Computed values

| Formula | Symmetry | System | Method | Remark | Result |
|---|---|---|---|---|---|
| silicon dioxide | P4_2/mnm | rutile type, tensile loading in the [001] direction, transverse and shear stresses relaxed | HSE06 on r2SCAN geometries | past the first instability in r2SCAN; on a coarse k-mesh that may miss the band edges | E_g at the highest stress reached with r2SCAN 4.99 eV |
| reaction Rh(acac)(cod)* → Rh(cyclo[CH2CH2CHCHCH2CHCHCH])(acac)* + H* on Rh(211) precovered with 11.2 B per nm² | - | 1.78 nm² cell, acac: acetylacetonate, cod: 1,5-cyclooctadiene | harmonic transition-state theory on r2SCAN+rVV10//rev-vdW-DF2 | the same calculation in rev-vdW-DF2 missed its lab check on clean surfaces' barriers; the surface itself rearranges; the barrier may be far too high, as the path may not begin at the reactant's lowest pose; the slab's lower magnetic state isn't used; may be too fast, as any rise to the separated fragments isn't counted | log10 of the forward rate constant in s⁻¹ at 200 °C 4.8; log10 of the forward rate constant in s⁻¹ at 300 °C 6.2; log10 of the forward rate constant in s⁻¹ at 400 °C 7.2 |
| aqueous conversion of [Hf(C7H5O2)(OH)3(H2O)2] (distorted pentagonal bipyramidal, singlet, ligand bound by 2 carboxyl O) to [Hf(C7H5O2)(OH)3(H2O)] (octahedral, singlet, ligand bound by 2 carboxyl O) | - | balanced by liquid water; ligand, in any protonation state: benzoate | LC-ωPBE-D3(BJ)/SMD//B3LYP-D4 with no outer waters | not checked against measurements | standard Gibbs free energy change at 25 °C -11.1 kJ/mol |
| interstitial Y atom in phosphosilicate glass with P/Si ratio 1/8 | - | midgap Fermi level | r2SCAN+rVV10 on r2SCAN geometries | not checked against measurements; the glass is a bond-switching model | charge state with the lowest formation energy 1 e |
| gas-phase dissociation SeH(NEt2)⁻ (in loosely held pieces) → SeH + NEt2⁻ | - | - | ωB97M-V//ωB97X-D3(BJ) | not checked against measurements | ΔE of dissociation at 0 K 1.82 eV |
| amorphous Ga-Zn mixed oxide with a molar Ga-to-Zn ratio of 1:5 | - | O atom (bonded to 1 Ga and 3 Zn; 3.80 Å from the defect) at interstitial H (charge -1; as a hydroxyl; nearest metals Zn at 2.4 Å, Zn at 2.5 Å, Zn at 2.6 Å, Zn at 2.6 Å and Zn at 2.8 Å) | LAK on r2SCAN geometries | such values missed their lab check; a learned potential made the glass; it may ionize in a larger cell; metals trap two of the electrons, and in HSE06 such forms are almost never as stable as charge +1; includes a lasting rearrangement of the glass | ¹⁷O QCC (C_Q) 2.97 MHz |
| surface-hydroxylated m-HfO2(-111) (2.3 OH_t and 2.3 OH_br per nm²) | - | Zr atom (in C7H12NOZr; bonded to O, N and 5 C, and to 2 O of the surface) of the adsorbed product of the step O-Zr(C5H5)(NMe2)2* + H2O → O-Zr(C5H5)(NMe2)(OH)* + HNMe2 (earlier: ZrCp(NMe2)3 binds at O-H and loses NMe2 as HNMe2), adsorbate coverage of 0.76 per nm² | r2SCAN ΔSCF on r2SCAN+rVV10 geometries | not checked against measurements; the product may have lower forms; less sure for a transition metal in a compound | ΔBE Zr 3d5/2 vs. isolated ZrCp(NMe2)3 molecule (Zr bonded to 3 N and 5 C) 0.88 eV; initial-state part of the Zr 3d5/2 shift (relative to Zr bonded to 3 N and 5 C in gaseous ZrCp(NMe2)3) 1.64 eV; final-state (screening) part of the Zr 3d5/2 shift (relative to Zr bonded to 3 N and 5 C in gaseous ZrCp(NMe2)3) -0.76 eV |
| hydrogenated amorphous carbon (a-C:H) with 36% H (modelled as C96H54) | - | reaction C=C + NH3 → C(NH2)-CH of one molecule with one C=C bond, mean over 3 typical bonds | r2SCAN+rVV10 | this method missed its lab check on reaction energies; the glass is a bond-switching model | ΔE_rxn (vs. free molecule + empty glass, negative = favourable) 1.11 eV |
| CdS:Br (wurtzite, P63mc) with Br_S on 6.25% of the S sublattice, 1.2×10²¹ cm⁻³ | - | periodically arranged neutral impurities, cell dimensions from r2SCAN+rVV10 for the undoped crystal, no spin-orbit interaction | TASK on r2SCAN geometries | not checked against measurements | Fermi level position above the conduction band edge of the undoped host in the rigid-band approximation (RBA) at the same electron count 1.203 eV; Fermi-level density of states N(E_F) for the same number of electrons in rigid host bands 2.4e+21 per eV per cm³ |
| beta-Ga2O3 | C2/m | Be on Ga's site next to Sn on Ga's site, charge +1, spin 1/2, on the Ga site with 4 O at a mean 1.84 Å and the Ga site with 6 O at a mean 2.00 Å, about Cs symmetry, nucleus: Ga with 6 O at 1.92 to 2.10 Å, 2.1 Å from the atom with the most spin, mean of 2 alike | r2SCAN on HSE06 geometries | the isotropic part lacks core polarization; in a test radical the isotropic part was over 25% off the all-electron value | isotropic hf interaction constant a of ⁶⁹Ga -48.9 MHz; b(⁶⁹Ga) (axial hf term, A∥ = a + 2b) -1.14 MHz |
| amorphous In-Zn mixed oxide with a molar In-to-Zn ratio of 1:5 | - | O atom (bonded to 1 In and 3 Zn at 1.98 to 2.44 Å), no defects, quench #6 | r2SCAN | such values missed their lab check; a learned potential made the glass; the sign means little, as η is near 1 | ¹⁷O QCC (C_Q) 2.38 MHz; asymmetry parameter of the nuclear quadrupole interaction 0.98 |
| scandium trialuminide | Pm-3m | random distribution of Nb on the Sc sublattice, 12% of Sc sites, equivalent to 2.9 per 100 total lattice sites | r2SCAN on PBEsol geometries | - | rough proportion of the projected density of states (PDOS) at the Fermi energy due to scandium 57 %; rough proportion of the projected density of states (PDOS) at the Fermi energy due to aluminum 28 %; rough proportion of the projected density of states (PDOS) at the Fermi energy due to niobium 14 % |